At the MGGAC level, a neutral oxygen vacancy defect (v(O)) in Zr5N5O2 (C2/m) (36-atom host supercell) shows a density of states within about 0.4 eV of the Fermi level of 0.147 states/eV per atom.
At the r²SCAN level, gadolinium ruthenium boride (GdRu3B2) (P6/mmm) shows a density of states within about 0.4 eV of the Fermi level of 0.622 states/eV per atom, a spin polarisation near the Fermi level of 15.83 % and a largest spin moment on one atom of 6.867 μB.
According to r²SCAN, zinc on the gold site (Zn(Au)) in Pd-Au compound PdAu (C2/m) (1 of 18 replaced) has a density of states within about 0.4 eV of the Fermi level of 0.746 states/eV per atom.
According to r²SCAN+rVV10, Zr4Rh3Co (Pm) has a density of states within about 0.4 eV of the Fermi level of 0.607 states/eV per atom.
At the mBEEF level, iron on the platinum site (Fe(Pt)) (next to 12 Pt) in Cr-Pt compound CrPt7 (Fm-3m) (3.57% Fe-doped) shows a density of states within about 0.4 eV of the Fermi level of 1.118 states/eV per atom, a spin polarisation near the Fermi level of 24.25 %, a net spin moment of the cell of 18.58 μB and a largest spin moment on one atom of 3.505 μB.
According to LDA, Sr2PdIn2Sn4 (I4/mmm) has a density of states within about 0.4 eV of the Fermi level of 0.493 states/eV per atom.
According to BEEF-vdW, Al substituting for Ga in BaCaZn2Ga2 (P-3m1) (1 in 8) has a density of states within about 0.4 eV of the Fermi level of 0.534 states/eV per atom.
At the PBEsol level, the Fe-Co-Pt-Ni compound Fe3CoPtNi3 (Pmm2) shows a density of states within about 0.4 eV of the Fermi level of 0.947 states/eV per atom, a spin polarisation near the Fermi level of -38.60 % and a largest spin moment on one atom of 2.770 μB.